Simulation summary

Crystal & Symmetry & Case & Functional & Remark & m$_e$* [m_0] \\
\hline
ZrS$_2$ & R$\bar{3}$m & 2D sheet, 3-layer & HISS & - & 0.48 \\
As$_4$Se$_3$SBr$_4$ & Cm & - & r2SCAN+D3(BJ) & - & 0.47 \\
BaPb$_5$HfO$_8$ & Immm & - & r2SCAN meta-GGA & - & 0.25 \\
Au$_4$In$_3$SbO$_8$ & R$\bar{3}$m & - & GGA-PBEsol & - & 0.63 \\
Pb$_4$TeSO$_{10}$ & Cm & - & GGA-PBEsol & - & 0.53 \\
ScAl$_5$N$_6$ & P31m & - & HSE06 hybrid DFT & - & 0.89 \\
Cu$_4$SnSiS$_6$ & Cm & - & HSE06 hybrid DFT & - & 0.24 \\
BaSrNi$_2$O$_6$ & P$\bar{6}$m2 & - & TM & - & 1.37 \\
Re2S3Se & P-1, No. 2 & free-standing 2D crystal, 2 ML & DFT-LDA & - & 0.71 \\
LiZn$_2$GaSe$_4$ & I$\bar{4}$2m & - & HSE06 hybrid DFT & - & 0.18 \\
RbNaCuAs & Ama2 & - & DFT-LDA & - & 0.24 \\
WMo$_2$S$_6$ & Cm & 2D sheet, 4-layer & HSE06+D3(BJ) & - & 0.35 \\
InGa$_3$Se$_3$S & Pm & 2D sheet, 2-layer & r2SCAN+D4+SOC & - & 0.18 \\
Al2InGaTeSeS2 & Pm & - & AM05 & doubtful & 0.73 \\
Bi$_4$TeSe$_3$S$_2$ & Cm & - & DFT-LDA & - & 0.14 \\
In$_5$GaSe$_3$S$_3$ & Cm & - & r2SCAN+D3(BJ)-ATM & - & 0.16 \\
CrS2 & R3m & sheet, 1 layer & rMGGAC & - & 0.87 \\
Ti5SiO12 & P1 & - & r2SCAN meta-GGA & - & 1.78 \\
Na$_2$BeGeSe$_4$ & I$\bar{4}$ & - & AM05 & doubtful & 0.27 \\
PbBrI & P-62m & - & AM05 & - & 0.26 \\
Ra$_4$Mg$_4$SbP$_3$H$_4$ & P3m1 & - & r2SCAN meta-GGA & - & 0.42 \\
RbKSr$_2$Bi$_2$ & P4mm & - & HSE06 hybrid DFT & - & 0.17 \\
NiO$_2$ & R$\bar{3}$m & 2D sheet, 1 monolayer & DFT-LDA & - & 0.97 \\
ordered GaSe$_{0.5}$S$_{0.5}$ & R3m & - & r2SCAN+D3(BJ) & - & 0.40 \\
Mg$_2$ZnCdS$_4$ & Cm & - & PBEsol+D3(BJ) & - & 0.20 \\
MgZn2S2Se & Imm2 & - & r2SCAN meta-GGA & - & 0.20 \\
Ga$_3$SeS$_2$ & Cm & 2D sheet, 2-layer & r2SCAN+D3(BJ) & - & 0.20 \\
ordered In$_2$S$_{1.5}$Se$_{1.5}$ & Pm & 2D sheet, 1 monolayer & r2SCAN+D3(BJ) & - & 1.01 \\
SrCO$_3$ & P2$_1$/m & - & DFT-LDA & doubtful & 1.09 \\
Na$_6$AsPS$_8$ & Pm & - & N12 & doubtful & 2.35 \\
BaCaAg$_2$TeSF$_2$ & Imm2 & - & PBEsol+D3(BJ) & - & 0.26 \\
LiScPdSn & F-43m & - & r2SCAN meta-GGA & doubtful & 1.03 \\